At the r²SCAN level, a Ga atom (bonded to 6 O; 3.34 Å from the defect) at interstitial H (charge -1; as H on metal; nearest metals Ga at 1.6 Å, Ga at 2.1 Å, In at 3.1 Å, Ga at 3.3 Å and Ga at 3.4 Å) in amorphous In-Ga-Zn oxide (In:Ga:Zn = 1:4:1) (remark: not checked against measurements; a learned potential made the glass; usually not the lowest form at this charge; includes a lasting rearrangement of the glass; without the cell's charged background, about 0.2 eV higher per unit of positive charge; with the core hole its sign may differ) shows an initial-state Ga 1s core-level binding energy shift relative to the Ga average in the defect-free film of -0.53 eV and a defect-induced initial-state shift in the Ga 1s binding energy of the same atom of 0.01 eV. According to r²SCAN, a Ga atom (neighbours O at 1.88, 1.90, 1.95 and 2.18 Å; H at 1.68 Å; nearest metal In at 3.14 Å; 1.68 Å from the defect) at interstitial H (charge -1; as H on metal; nearest metals Ga at 1.7 Å, In at 1.9 Å, Ga at 3.0 Å, In at 3.2 Å and In at 3.4 Å) in a-InGaO (In:Ga = 2:1) (remark: not checked against measurements; a learned potential made the glass; the structure isn't a minimum in HSE06; usually not the lowest form at this charge; without the cell's charged background, about 0.2 eV higher per unit of positive charge; with the core hole its sign may differ) has an initial-state Ga 1s core-level binding energy shift relative to the Ga average in the defect-free film of 0.05 eV and a defect-induced initial-state shift in the Ga 1s binding energy of the same atom of 0.03 eV. According to r²SCAN, a Ga atom (bonded to 5 O; 3.56 Å from the defect) at an O vacancy holding one H (charge -1; as H on metal; the missing O was bonded to 2 Ga and 1 Zn; nearest metals Ga at 1.4 Å, Zn at 1.8 Å, Ga at 2.2 Å, Ga at 3.1 Å and Ga at 3.2 Å) in a-GaZnO (Ga:Zn = 2:1) (remark: not checked against measurements; a learned potential made the glass; metals trap two of the electrons; without the cell's charged background, about 0.2 eV higher per unit of positive charge; with the core hole its sign may differ) has an initial-state Ga 1s core-level binding energy shift relative to the Ga average in the defect-free film of 0.10 eV and a defect-induced initial-state shift in the Ga 1s binding energy of the same atom of 0.02 eV. According to r²SCAN, a Ga atom (neighbours O at 1.83, 1.84 and 1.91 Å; H at 1.57 Å; nearest metal Ga at 2.98 Å; 1.57 Å from the defect) at an O vacancy with one H 3.5 Å away (charge -1; as H on metal; the missing O was bonded to 2 In and 1 Ga; the metals nearest to the vacant site are In at 1.7 Å, In at 1.8 Å, In at 2.1 Å, In at 3.0 Å and In at 3.6 Å) in amorphous mixed oxide of indium, gallium and zinc in the atomic proportions 4:1:1 (remark: not checked against measurements; a learned potential made the glass; it may ionize in a larger cell; metals trap two of the electrons, and in HSE06 such forms are almost never as stable as charge +1; without the cell's charged background, about 0.2 eV higher per unit of positive charge; with the core hole its sign may differ) has an initial-state Ga 1s core-level binding energy shift relative to the Ga average in the defect-free film of -0.02 eV and a defect-induced initial-state shift in the Ga 1s binding energy of the same atom of 0.14 eV. According to r²SCAN, a Ga atom (bonded to 5 O; 3.64 Å from the defect) at interstitial H (charge -1; as H on metal; nearest metals Zn at 1.8 Å, Zn at 1.8 Å, Zn at 2.6 Å, Zn at 2.8 Å and Zn at 2.8 Å) in a-GaZnO (Ga:Zn = 1:5) (remark: not checked against measurements; a learned potential made the glass; usually not the lowest form at this charge; without the cell's charged background, about 0.2 eV higher per unit of positive charge; with the core hole its sign may differ) has an initial-state Ga 1s core-level binding energy shift relative to the Ga average in the defect-free film of 0.06 eV and a defect-induced initial-state shift in the Ga 1s binding energy of the same atom of -0.09 eV. According to r²SCAN, a Ga atom (bonded to 4 O; 2.63 Å from the defect) at interstitial H (charge -1; as H on metal; nearest metals Ga at 1.7 Å, Zn at 1.7 Å, Ga at 2.6 Å, Zn at 2.9 Å and Zn at 3.3 Å) in a-GaZnO (Ga:Zn = 1:2) (remark: not checked against measurements; a learned potential made the glass; usually not the lowest form at this charge; without the cell's charged background, about 0.2 eV higher per unit of positive charge; with the core hole its sign may differ) has an initial-state Ga 1s core-level binding energy shift relative to the Ga average in the defect-free film of -0.37 eV and a defect-induced initial-state shift in the Ga 1s binding energy of the same atom of 0.11 eV. According to r²SCAN, a Ga atom (bonded to 4 O; 3.67 Å from the defect) at an O vacancy with one H 3.7 Å away (charge -1; as H on metal; the missing O was bonded to 1 In, 1 Ga and 1 Zn; the metals nearest to the vacant site are In at 2.2 Å, In at 2.6 Å, Ga at 3.3 Å, Zn at 3.6 Å and Ga at 3.8 Å) in amorphous mixed oxide of indium, gallium and zinc in the atomic proportions 2:1:1 (remark: not checked against measurements; a learned potential made the glass; it may ionize in a larger cell; metals trap two of the electrons, and in HSE06 such forms are almost never as stable as charge +1; includes a lasting rearrangement of the glass; without the cell's charged background, about 0.2 eV higher per unit of positive charge; with the core hole its sign may differ) has an initial-state Ga 1s core-level binding energy shift relative to the Ga average in the defect-free film of -0.13 eV and a defect-induced initial-state shift in the Ga 1s binding energy of the same atom of -0.10 eV. According to r²SCAN, a Ga atom (bonded to 4 O and 1 H; to 5 O without the defect; 1.89 Å from the defect) at an O vacancy with one H 3.2 Å away (charge -1; as H on metal; the missing O was bonded to 3 Ga; the metals nearest to the vacant site are Ga at 1.6 Å, In at 1.8 Å, Ga at 2.1 Å, Ga at 3.1 Å and Ga at 3.4 Å) in a-InGaO (In:Ga = 1:5) (remark: not checked against measurements; a learned potential made the glass; metals trap two of the electrons, and in HSE06 such forms are almost never as stable as charge +1; without the cell's charged background, about 0.2 eV higher per unit of positive charge; with the core hole its sign may differ) has an initial-state Ga 1s core-level binding energy shift relative to the Ga average in the defect-free film of 0.47 eV and a defect-induced initial-state shift in the Ga 1s binding energy of the same atom of 0.37 eV. According to r²SCAN, a Ga atom (bonded to 4 O; to 5 O without the defect; 2.38 Å from the defect) at an O vacancy (charge +2; the missing O was bonded to 3 Ga; nearest metals Ga at 1.9 Å, Ga at 2.1 Å, Ga at 2.4 Å, Ga at 3.5 Å and Ga at 3.5 Å) in amorphous Ga2O3 (remark: not checked against measurements; a learned potential made the glass; without the cell's charged background, about 0.2 eV higher per unit of positive charge; with the core hole its sign may differ) has an initial-state Ga 1s core-level binding energy shift relative to the Ga average in the defect-free film of 0.23 eV and a defect-induced initial-state shift in the Ga 1s binding energy of the same atom of 0.65 eV. According to r²SCAN, a Ga atom (bonded to 4 O; 3.60 Å from the defect) at an O vacancy (charge +2; the missing O was bonded to 2 In and 2 Zn; nearest metals Zn at 2.2 Å, Zn at 2.2 Å, Ga at 2.7 Å, In at 2.8 Å and In at 2.9 Å) in amorphous In-Ga-Zn oxide (In:Ga:Zn = 1:1:4) (remark: not checked against measurements; a learned potential made the glass; without the cell's charged background, about 0.2 eV higher per unit of positive charge; with the core hole its sign may differ) has an initial-state Ga 1s core-level binding energy shift relative to the Ga average in the defect-free film of 0.16 eV and a defect-induced initial-state shift in the Ga 1s binding energy of the same atom of -0.02 eV. According to r²SCAN, a Ga atom (bonded to 4 O; to 5 O without the defect; 2.31 Å from the defect) at an O vacancy (charge +2; the missing O was bonded to 3 In and 1 Ga; nearest metals In at 2.0 Å, In at 2.1 Å, Ga at 2.3 Å, In at 2.5 Å and Ga at 3.3 Å) in a-InGaO (In:Ga = 1:1) (remark: not checked against measurements; a learned potential made the glass; without the cell's charged background, about 0.2 eV higher per unit of positive charge; with the core hole its sign may differ) has an initial-state Ga 1s core-level binding energy shift relative to the Ga average in the defect-free film of 0.50 eV and a defect-induced initial-state shift in the Ga 1s binding energy of the same atom of 0.35 eV. At the r²SCAN level, a Ga atom (bonded to 4 O; 2.63 Å from the defect) at interstitial H (charge -1; as a hydroxyl; nearest metals Ga at 2.5 Å, Ga at 2.6 Å, Ga at 2.6 Å, In at 2.8 Å and In at 2.8 Å) in amorphous mixed oxide of indium, gallium and zinc in the atomic proportions 3:2:1 (remark: not checked against measurements; a learned potential made the glass; it may ionize in a larger cell; metals trap two of the electrons, and in HSE06 such forms are almost never as stable as charge +1; includes a lasting rearrangement of the glass; without the cell's charged background, about 0.2 eV higher per unit of positive charge; with the core hole its sign may differ) shows an initial-state Ga 1s core-level binding energy shift relative to the Ga average in the defect-free film of 0.05 eV and a defect-induced initial-state shift in the Ga 1s binding energy of the same atom of 0.04 eV. At the r²SCAN level, a Ga atom (bonded to 4 O; 3.28 Å from the defect) at an O vacancy holding one H (charge -1; as H on metal; the missing O was bonded to 2 Ga and 1 Zn; nearest metals Ga at 1.4 Å, Zn at 1.9 Å, Ga at 2.3 Å, Ga at 3.0 Å and Zn at 3.4 Å) in amorphous InGaZnO4 (remark: not checked against measurements; a learned potential made the glass; it may ionize in a larger cell; metals trap two of the electrons, and in HSE06 such forms are almost never as stable as charge +1; without the cell's charged background, about 0.2 eV higher per unit of positive charge; with the core hole its sign may differ) shows an initial-state Ga 1s core-level binding energy shift relative to the Ga average in the defect-free film of -0.21 eV and a defect-induced initial-state shift in the Ga 1s binding energy of the same atom of -0.11 eV. At the r²SCAN level, a Ga atom (bonded to 5 O; to 4 O without the defect; 2.42 Å from the defect) at interstitial H (charge -1; as a hydroxyl; nearest metals Ga at 2.3 Å, Ga at 2.4 Å, Ga at 2.4 Å, Zn at 2.7 Å and Ga at 3.1 Å) in a-GaZnO (Ga:Zn = 5:1) (remark: not checked against measurements; a learned potential made the glass; metals trap two of the electrons; includes a lasting rearrangement of the glass; without the cell's charged background, about 0.2 eV higher per unit of positive charge; with the core hole its sign may differ) shows an initial-state Ga 1s core-level binding energy shift relative to the Ga average in the defect-free film of 0.09 eV and a defect-induced initial-state shift in the Ga 1s binding energy of the same atom of -0.12 eV. At the r²SCAN level, a Ga atom (bonded to 4 O; 3.68 Å from the defect) at an O vacancy holding two H (charge 0; as two H on metals; the missing O was bonded to 3 In and 1 Ga; nearest metals In at 2.1 Å, Ga at 2.2 Å, In at 2.3 Å, In at 2.4 Å and In at 3.3 Å) in a-InGaO (In:Ga = 3:1) (remark: not checked against measurements; a learned potential made the glass; with the core hole its sign may differ) shows an initial-state Ga 1s core-level binding energy shift relative to the Ga average in the defect-free film of 0.10 eV and a defect-induced initial-state shift in the Ga 1s binding energy of the same atom of 0.16 eV. According to r²SCAN, a Ga atom (bonded to 5 O; 3.55 Å from the defect) at interstitial H (charge -1; as H on metal; nearest metals Zn at 1.6 Å, Zn at 1.8 Å, Zn at 2.6 Å, Ga at 2.9 Å and Ga at 3.4 Å) in amorphous mixed oxide of indium, gallium and zinc in the atomic proportions 1:3:6 (remark: not checked against measurements; a learned potential made the glass; usually not the lowest form at this charge; includes a lasting rearrangement of the glass; without the cell's charged background, about 0.2 eV higher per unit of positive charge; with the core hole its sign may differ) has an initial-state Ga 1s core-level binding energy shift relative to the Ga average in the defect-free film of 0.14 eV and a defect-induced initial-state shift in the Ga 1s binding energy of the same atom of 0.00 eV. According to r²SCAN, a Ga atom (bonded to 4 O; 2.96 Å from the defect) at interstitial H (charge -1; as a hydroxyl; nearest metals In at 2.6 Å, Ga at 2.8 Å, In at 2.9 Å, Ga at 3.0 Å and In at 3.1 Å) in amorphous mixed oxide of indium, gallium and zinc in the atomic proportions 2:3:1 (remark: not checked against measurements; a learned potential made the glass; metals trap two of the electrons, and in HSE06 such forms are almost never as stable as charge +1; includes a lasting rearrangement of the glass; without the cell's charged background, about 0.2 eV higher per unit of positive charge; with the core hole its sign may differ) has an initial-state Ga 1s core-level binding energy shift relative to the Ga average in the defect-free film of 0.28 eV and a defect-induced initial-state shift in the Ga 1s binding energy of the same atom of 0.29 eV. At the r²SCAN level, a Ga atom (bonded to 5 O; 3.38 Å from the defect) at interstitial H (charge -1; as H on metal; nearest metals Zn at 1.7 Å, Ga at 1.9 Å, Zn at 2.4 Å, Ga at 2.5 Å and In at 3.4 Å) in amorphous In-Ga-Zn oxide (In:Ga:Zn = 1:2:1) (remark: not checked against measurements; a learned potential made the glass; usually not the lowest form at this charge; without the cell's charged background, about 0.2 eV higher per unit of positive charge; with the core hole its sign may differ) shows an initial-state Ga 1s core-level binding energy shift relative to the Ga average in the defect-free film of -0.02 eV and a defect-induced initial-state shift in the Ga 1s binding energy of the same atom of -0.07 eV. According to r²SCAN, a Ga atom (with a share of the trapped electrons; neighbours O at 1.86, 1.87 and 1.89 Å; H at 1.53 Å; nearest metal Zn at 2.90 Å; 1.53 Å from the defect) at an O vacancy with one H 3.9 Å away (charge -1; as H on metal; the missing O was bonded to 3 Ga; the metals nearest to the vacant site are Ga at 1.3 Å, Ga at 1.5 Å, Zn at 1.8 Å, Zn at 3.2 Å and Zn at 3.3 Å) in a-GaZnO (Ga:Zn = 1:1) (remark: not checked against measurements; a learned potential made the glass; metals trap two of the electrons; without the cell's charged background, about 0.2 eV higher per unit of positive charge; with the core hole its sign may differ) has an initial-state Ga 1s core-level binding energy shift relative to the Ga average in the defect-free film of -0.16 eV and a defect-induced initial-state shift in the Ga 1s binding energy of the same atom of -0.34 eV. At the r²SCAN level, a Ga atom (bonded to 4 O; 3.05 Å from the defect) at interstitial H (charge +1; as a hydroxyl; nearest metals In at 2.6 Å, In at 2.7 Å, In at 2.8 Å, In at 2.9 Å and Ga at 3.1 Å) in amorphous mixed oxide of indium, gallium and zinc in the atomic proportions 4:2:3 (remark: not checked against measurements; a learned potential made the glass; without the cell's charged background, about 0.2 eV higher per unit of positive charge; with the core hole its sign may differ) shows an initial-state Ga 1s core-level binding energy shift relative to the Ga average in the defect-free film of 0.09 eV and a defect-induced initial-state shift in the Ga 1s binding energy of the same atom of 0.13 eV. At the r²SCAN level, a Ga atom (neighbours O at 1.82, 1.83 and 1.86 Å; H at 1.63 Å; nearest metal Zn at 2.96 Å; 1.63 Å from the defect) at an O vacancy holding two H (charge 0; as two H on metals; the missing O was bonded to 1 In, 1 Ga and 1 Zn; nearest metals Ga at 1.7 Å, Zn at 2.1 Å, In at 2.2 Å, Zn at 3.4 Å and Ga at 3.5 Å) in amorphous mixed oxide of indium, gallium and zinc in the atomic proportions 2:1:2 (remark: not checked against measurements; a learned potential made the glass; with the core hole its sign may differ) shows an initial-state Ga 1s core-level binding energy shift relative to the Ga average in the defect-free film of 0.59 eV and a defect-induced initial-state shift in the Ga 1s binding energy of the same atom of 0.54 eV. According to r²SCAN, a Ga atom (bonded to 4 O; to 5 O without the defect; 3.92 Å from the defect) at an O vacancy (charge 0; the missing O was bonded to 2 In and 1 Ga; nearest metals Ga at 1.4 Å, In at 2.1 Å, In at 2.5 Å, Ga at 2.9 Å and Ga at 3.3 Å) in a-InGaO (In:Ga = 1:2) (remark: not checked against measurements; a learned potential made the glass; with the core hole its sign may differ) has an initial-state Ga 1s core-level binding energy shift relative to the Ga average in the defect-free film of -0.01 eV and a defect-induced initial-state shift in the Ga 1s binding energy of the same atom of 0.15 eV.